Computed values

When NaAcS2 (I41/amd) is calculated with r²SCAN+rVV10, the shear modulus is 25 GPa and the Young's modulus is 64 GPa.